Calculated properties

According to r2SCAN, TaPt (P4/mmm) has an imaginary part of the interband dielectric function at 0.5 eV of 16, an imaginary part of the interband dielectric function at 0.75 eV of 19, an imaginary part of the interband dielectric function at 1 eV of 23, an imaginary part of the interband dielectric function at 1.25 eV of 28, an imaginary part of the interband dielectric function at 1.5 eV of 31 and an imaginary part of the interband dielectric function at 2 eV of 30.